Relaxed structures from a DFT study of interstitial Ta at the 1/2⟨111⟩ 71° mixed dislocation in Ta (Im-3m)

They can include metastable forms and reference structures, such as a clean host or a free molecule. Learned potentials proposed many of the starting structures, and made any amorphous part.

The defect in the perfect supercell (Ta217), relaxed in PBEsol with the first 24 atoms held:
217
Lattice="21.4369 0 -0.9474 12.0583 20.8855 0 0 0 8.5265" pbc="T T T"
Ta 8.039 9.283 0
Ta 24.117 13.924 0
Ta 10.719 9.283 0.947
Ta 6.699 11.603 0.947
Ta 18.757 13.924 0.947
Ta 22.777 16.244 0.947
Ta 9.379 6.962 1.895
Ta 21.437 13.924 1.895
Ta 8.039 9.283 2.842
Ta 24.117 13.924 2.842
Ta 10.719 9.283 3.79
Ta 6.699 11.603 3.79
Ta 18.757 13.924 3.79
Ta 22.777 16.244 3.79
Ta 9.379 6.962 4.737
Ta 21.437 13.924 4.737
Ta 8.039 9.283 5.684
Ta 24.117 13.924 5.684
Ta 10.719 9.283 6.632
Ta 6.699 11.603 6.632
Ta 18.757 13.924 6.632
Ta 22.777 16.244 6.632
Ta 9.379 6.962 7.579
Ta 21.437 13.924 7.579
Ta 20.631 1.399 -0.369
Ta 8.052 0.004 -0.005
Ta 4.046 2.316 -0.009
Ta 12.059 2.315 0.005
Ta 8.043 4.643 -0.001
Ta 16.012 4.625 -0.02
Ta 4.033 6.961 -0.001
Ta 12.036 6.967 0.007
Ta 20.152 7.012 -0.026
Ta 16.046 9.331 0.014
Ta 24.129 9.282 0.003
Ta 12.034 11.605 0.006
Ta 20.106 11.619 0.004
Ta 16.082 13.923 -0.002
Ta 12.039 16.174 0.002
Ta 20.115 16.238 -0.004
Ta 28.122 16.246 -0.002
Ta 16.16 18.541 -0.007
Ta 24.115 18.566 0.002
Ta 28.123 20.878 0.002
Ta 19.486 3.387 0.435
Ta 10.72 0.002 0.949
Ta 6.706 2.327 0.942
Ta 2.701 4.646 0.944
Ta 6.705 6.964 0.945
Ta 14.658 6.982 0.95
Ta 22.793 6.976 0.949
Ta 18.782 9.361 0.944
Ta 10.698 13.912 0.947
Ta 26.788 13.922 0.945
Ta 14.762 16.21 0.938
Ta 30.798 16.226 0.944
Ta 18.79 18.556 0.938
Ta 26.785 18.568 0.948
Ta 14.721 2.321 0.954
Ta 10.715 4.637 0.952
Ta 14.717 11.619 0.953
Ta 22.785 11.606 0.951
Ta 10.682 18.495 0.963
Ta 14.826 20.878 0.956
Ta 30.755 20.874 0.987
Ta 18.341 5.373 1.243
Ta 13.389 0.003 1.899
Ta 9.379 2.322 1.894
Ta 1.386 2.366 1.929
Ta 17.344 2.351 1.949
Ta 5.365 4.649 1.892
Ta 13.375 4.646 1.905
Ta 21.455 4.722 1.946
Ta 5.366 9.283 1.894
Ta 13.347 9.301 1.905
Ta 21.452 9.303 1.901
Ta 9.363 11.603 1.897
Ta 17.423 11.649 1.895
Ta 25.462 11.605 1.897
Ta 13.386 13.909 1.889
Ta 29.456 13.925 1.897
Ta 17.446 16.235 1.883
Ta 25.446 16.241 1.894
Ta 13.44 18.5 1.882
Ta 29.46 18.546 1.894
Ta 21.446 18.568 1.896
Ta 17.452 20.878 1.885
Ta 17.184 7.369 2.079
Ta 8.049 0.006 2.842
Ta 4.05 2.316 2.833
Ta 12.048 2.32 2.848
Ta 8.041 4.644 2.841
Ta 4.029 6.969 2.844
Ta 24.131 9.29 2.847
Ta 12.028 11.611 2.848
Ta 20.109 11.622 2.848
Ta 16.08 13.935 2.829
Ta 12.051 16.212 2.825
Ta 20.107 16.242 2.84
Ta 28.119 16.247 2.845
Ta 16.117 18.548 2.819
Ta 24.112 18.563 2.844
Ta 12.11 20.8 2.841
Ta 28.126 20.872 2.847
Ta 20.137 2.258 2.859
Ta 16.013 4.678 2.89
Ta 12.035 6.964 2.851
Ta 20.104 7.038 2.888
Ta 15.972 9.459 2.928
Ta 10.72 0.001 3.792
Ta 6.706 2.328 3.788
Ta 14.731 2.314 3.799
Ta 2.705 4.64 3.788
Ta 10.71 4.638 3.794
Ta 18.764 4.638 3.841
Ta 6.705 6.967 3.79
Ta 14.69 6.986 3.826
Ta 22.795 6.966 3.794
Ta 18.762 9.335 3.821
Ta 22.788 11.608 3.794
Ta 14.694 11.659 3.821
Ta 10.696 13.924 3.791
Ta 26.792 13.925 3.785
Ta 14.753 16.229 3.757
Ta 30.798 16.242 3.785
Ta 10.715 18.532 3.771
Ta 18.775 18.566 3.782
Ta 26.786 18.568 3.792
Ta 14.773 20.867 3.765
Ta 30.815 20.868 3.783
Ta 5.377 0.003 4.725
Ta 13.397 0 4.74
Ta 1.361 2.31 4.723
Ta 9.381 2.322 4.737
Ta 17.412 2.325 4.745
Ta 5.366 4.647 4.735
Ta 13.389 4.636 4.749
Ta 21.446 4.648 4.739
Ta 5.364 9.284 4.74
Ta 21.454 9.289 4.745
Ta 9.364 11.605 4.739
Ta 17.42 11.621 4.749
Ta 25.459 11.603 4.742
Ta 13.379 13.921 4.738
Ta 29.458 13.926 4.735
Ta 17.443 16.241 4.723
Ta 25.45 16.244 4.733
Ta 13.424 18.529 4.671
Ta 21.446 18.568 4.735
Ta 29.46 18.561 4.732
Ta 17.399 6.997 4.814
Ta 13.37 9.292 4.759
Ta 12.074 20.865 5.615
Ta 8.053 0.004 5.68
Ta 16.063 0 5.684
Ta 4.035 2.325 5.673
Ta 12.058 2.315 5.686
Ta 20.08 2.357 5.657
Ta 8.043 4.644 5.682
Ta 16.057 4.656 5.705
Ta 4.029 6.961 5.683
Ta 12.052 6.958 5.692
Ta 20.104 6.99 5.7
Ta 16.058 9.309 5.734
Ta 24.13 9.282 5.683
Ta 12.037 11.598 5.69
Ta 20.107 11.607 5.688
Ta 16.095 13.899 5.666
Ta 12.051 16.204 5.663
Ta 20.116 16.238 5.679
Ta 28.119 16.241 5.681
Ta 16.127 18.545 5.655
Ta 24.116 18.564 5.683
Ta 10.722 0.001 6.632
Ta 6.715 2.324 6.626
Ta 14.718 2.324 6.638
Ta 10.715 4.636 6.632
Ta 2.694 4.652 6.626
Ta 18.716 4.723 6.626
Ta 6.707 6.967 6.629
Ta 22.794 6.981 6.632
Ta 22.79 11.607 6.631
Ta 10.698 13.906 6.629
Ta 26.789 13.923 6.63
Ta 14.807 16.133 6.574
Ta 30.799 16.224 6.627
Ta 10.717 18.499 6.594
Ta 18.792 18.558 6.621
Ta 26.787 18.559 6.63
Ta 30.81 20.802 6.582
Ta 14.805 20.851 6.589
Ta 14.708 6.978 6.657
Ta 18.763 9.318 6.654
Ta 14.722 11.606 6.652
Ta 13.572 18.272 7.446
Ta 1.421 2.283 7.526
Ta 17.397 2.256 7.537
Ta 21.511 4.628 7.533
Ta 9.383 2.322 7.58
Ta 5.375 4.642 7.575
Ta 13.373 4.646 7.588
Ta 17.377 7.038 7.59
Ta 5.367 9.286 7.58
Ta 13.369 9.295 7.597
Ta 21.454 9.305 7.583
Ta 9.368 11.6 7.579
Ta 17.417 11.626 7.592
Ta 25.462 11.606 7.581
Ta 13.384 13.894 7.584
Ta 29.461 13.923 7.577
Ta 17.459 16.233 7.571
Ta 25.448 16.243 7.579
Ta 29.463 18.549 7.577
Ta 21.45 18.566 7.578
Ta 17.453 20.878 7.567
Ta 25.455 20.88 7.581
Ta 12.398 20.303 8.28
